Simulation summary

ordered Rb<sub>0.25</sub>K<sub>0.75</sub>TlBr<sub>2</sub> in R-3m, no. 166 was studied in HSE06 hybrid DFT, where its theoretical band-gap energy equals 4.03 eV.
RhLa<sub>4</sub>Te<sub>3</sub> in P2/c, no. 13 was studied in HSE06 hybrid DFT, where its theoretical band-gap energy equals 0.00 eV.
ZnCa<sub>3</sub>O<sub>4</sub> in Pmn2<sub>1</sub>, no. 31 was studied in HSE06 hybrid DFT, where its theoretical band-gap energy equals 3.98 eV.
Within r2SCAN meta-GGA, SnAu<sub>2</sub>Sc<sub>2</sub> in P4/mbm, no. 127 is found to have a theoretical band-gap energy of 0.00 eV.
Within HSE06 hybrid DFT, PbGdCuS3 in Cmcm is found to have a theoretical band-gap energy of 2.49 eV.
Within HSE06 hybrid DFT, ZnY<sub>4</sub>Se<sub>3</sub> in Pm-3m, no. 221 is found to have a theoretical band-gap energy of 0.00 eV.
Pt<sub>2</sub>Ba<sub>3</sub>As<sub>4</sub> in C2/m, no. 12 was studied in r²SCAN+rVV10, where its theoretical band-gap energy equals 0.00 eV.
Li2NbI6 in R-3 was studied in HSE06 hybrid DFT, where its theoretical band-gap energy equals 1.04 eV.
Within HSE06 hybrid DFT, Ca(IO3)2·H2O in P21/c is found to have a theoretical band-gap energy of 5.11 eV.
LiNpO2(AsO4) in P-1 was studied in HSE06 hybrid DFT, where its theoretical band-gap energy equals 3.80 eV.
Within HSE06 hybrid DFT, IrVP in Pnma, no. 62 is found to have a theoretical band-gap energy of 0.58 eV.
NbYON<sub>2</sub> in Pmc2<sub>1</sub>, no. 26 was studied in r2SCAN meta-GGA, where its theoretical band-gap energy equals 2.44 eV.